Simulation summary

According to DFT-r2SCAN, C at the Σ3 (111)[1$\bar{1}$0] symmetric tilt grain boundary of bcc Ta (0.76 nm² per solute atom) (remark: not checked against measurements; the host has moments that may be an artifact) has a free-surface segregation energy from an interstitial site in bulk Ta (negative if bound) (solute at its most stable site on either fracture surface) of -0.09 eV.